When ordered WS1.5Te0.5 (No. 164) is calculated with HSE06@PBE, the calculated smallest valence-to-conduction band gap at the same k-point is 1.988 eV.